{"formula": "lanthanum digermanide (LaGe2)", "sg": "I41/amd", "case": "with the lattice vectors of LaSi2", "xc": "AM05", "DOS within ~0.2 eV of EF [states/eV per atom]": 0.429}
{"formula": "CsAgF5", "sg": "C2/m", "xc": "WC", "DOS within ~0.2 eV of EF [states/eV per atom]": 0.073}
{"formula": "vanadium(II) sulfide (VS)", "sg": "Pnma", "case": "[001], [100] shear strain component = +1.5%", "xc": "DFT (LDA)", "DOS within ~0.2 eV of EF [states/eV per atom]": 0.887, "ΔE vs. the undeformed cell [meV per atom]": 1.490, "shearing stress [GPa]": 2.485}
{"formula": "YPdZnGa2", "sg": "I-4m2", "xc": "DFT-HSE06", "DOS within ~0.2 eV of EF [states/eV per atom]": 0.408}
{"formula": "hexagonal close-packed titanium", "xc": "SCAN", "DOS within ~0.2 eV of EF [states/eV per atom]": 0.966, "mean Fermi velocity ⟨vF⟩ [10⁵ m/s]": 2.929}
{"formula": "dicobalt nitride (Co2N)", "sg": "Pnnm", "case": "[010], [100] shear strain component = +3.6%", "xc": "LAK", "DOS within ~0.2 eV of EF [states/eV per atom]": 0.750}
{"formula": "TiPtNiZn", "sg": "I-4m2", "xc": "WC", "remark": "doubtful: the average over energy may be far from the value at the Fermi level itself, and can even change the other way", "DOS within ~0.2 eV of EF [states/eV per atom]": 0.621}
{"formula": "Hf3GeC", "sg": "Cmcm", "xc": "DFT-PBEsol", "DOS within ~0.2 eV of EF [states/eV per atom]": 0.499, "Voigt–Reuss–Hill shear modulus [GPa]": 100.9, "Young's modulus (Voigt–Reuss–Hill average) [GPa]": 252.2, "νH": 0.250, "polycrystalline longitudinal sound velocity [km s⁻¹]": 4.904, "vt (polycrystal) [km s⁻¹]": 2.830}
{"formula": "MgSm2Y", "sg": "P4mm", "xc": "PBEsol+SOC", "DOS within ~0.2 eV of EF [states/eV per atom]": 4.578, "maximum site-projected spin moment [Bohr magnetons]": 5.634, "maximum on-site orbital magnetic moment (absolute value) [Bohr magnetons]": 1.655}
{"formula": "CaMoAsO6", "sg": "P312", "case": "on the lattice of BaMoAsO6", "xc": "LAK", "DOS within ~0.2 eV of EF [states/eV per atom]": 0.320}
{"formula": "In2AsN", "sg": "P4/mmm", "case": "P = 8 GPa", "xc": "DFT (LDA)", "DOS within ~0.2 eV of EF [states/eV per atom]": 0.381, "mean Fermi velocity ⟨vF⟩ [10⁵ m/s]": 5.864}
{"formula": "AgVGe", "sg": "P4/nmm", "xc": "DFT (LDA)", "DOS within ~0.2 eV of EF [states/eV per atom]": 0.888}
{"formula": "SrCu2In2", "sg": "I4/mmm", "xc": "DFT-PBEsol", "DOS within ~0.2 eV of EF [states/eV per atom]": 0.498, "polarization-averaged intraband plasma energy [eV]": 6.089, "intraband plasma energy for polarisation parallel to the basal plane [eV]": 6.489, "intraband plasma energy for polarisation parallel to the c axis [eV]": 5.195, "directionally averaged resistivity–mean free path product [10⁻¹⁶ Ω m²]": 10.91, "in-plane ρλ product [10⁻¹⁶ Ω m²]": 9.528}
{"formula": "Sc3Cu2Zn", "sg": "P4/mmm", "case": "uniaxially strained by +1% along [110]", "xc": "DFT (LDA)", "DOS within ~0.2 eV of EF [states/eV per atom]": 0.766, "ΔE vs. the undeformed cell [meV per atom]": 0.674, "tension-positive uniaxial stress [GPa]": 1.212}
{"formula": "ordered Hf0.5Zr0.5TaSi", "sg": "Fmm2", "xc": "DFT-r2SCAN", "DOS within ~0.2 eV of EF [states/eV per atom]": 0.515, "polarization-averaged intraband plasma energy [eV]": 4.048, "directionally averaged resistivity–mean free path product [10⁻¹⁶ Ω m²]": 14.58}
{"formula": "ordered In0.6Ga0.2Al0.2Sb", "sg": "R3m", "xc": "r2SCAN+D4", "DOS within ~0.2 eV of EF [states/eV per atom]": 0.023}